Calculated properties

Formula & Symmetry & System & Theory & Remark & Formation energy at the VBM for charge state +2 [eV] & Formation energy at the VBM for charge state +1 [eV] \\
\hline
ordered inverse spinel zinc orthostannate & #91 & fluorine at an interstitial site, best-case growth conditions for incorporation, μ_F = -2.81 eV with the elemental standard state as zero & r2SCAN with HSE06 band edges & a lower state may be missing; the guest may have taken a host atom's site; not checked against measurements & 0.38 & 1.48 \\